{"formula": "CaMg2Au2In2", "sg": "R-3m", "xc": "r2SCAN meta-GGA", "gold 5d occupation number per atom": 9.7, "occupied Au 5d band centre relative to EF [eV]": -5.14, "indium 5s occupation number per atom": 1.6, "occupied In 5s band centre relative to EF [eV]": -5.77, "indium 5p occupation number per atom": 3.0, "occupied In 5p band centre relative to EF [eV]": -2.51}
{"formula": "PtAuF6", "sg": "P-1", "xc": "r2SCAN meta-GGA", "platinum 5d occupation number per atom": 7.4, "centre of gravity of the occupied Pt 5d states with respect to the top of the valence band [eV]": -3.62, "gold 5d occupation number per atom": 9.2, "centre of gravity of the occupied Au 5d states with respect to the top of the valence band [eV]": -2.18, "fluorine 2p occupation number per atom": 5.5, "centre of gravity of the occupied F 2p states with respect to the top of the valence band [eV]": -4.13}
{"formula": "AgUCl6", "sg": "C2/m", "xc": "r²SCAN+rVV10", "silver 4d occupation number per atom": 9.9, "centre of gravity of the occupied Ag 4d states with respect to the top of the valence band [eV]": -2.15, "uranium 6d occupation number per atom": 2.4, "uranium 5f occupation number per atom": 2.7, "centre of gravity of the occupied U 5f states with respect to the top of the valence band [eV]": -1.41, "chlorine 3p occupation number per atom": 5.2}
{"formula": "Ni6GaAs", "sg": "P4/mmm", "xc": "r2SCAN meta-GGA", "arsenic 4s occupation number per atom": 1.7, "occupied As 4s band centre relative to EF [eV]": -12.66, "arsenic 4p occupation number per atom": 3.6, "occupied As 4p band centre relative to EF [eV]": -5.87}